DFT results

Ni at the Σ5 (210)[001] symmetric tilt grain boundary in fcc Ag, most stable interstitial site, one solute atom per 0.75 nm² by r²SCAN (remark: this method missed its lab check) -> impurity segregation energy with respect to the substitutional position in bulk Ag (negative = attractive) -0.16 eV